cubic barium fluoride (space group Fm-3m) | GW (G₀W₀@PBE) | calculated energy gap 9.4 eV [expt.: band gap 11.0 eV (cubic fluorite)]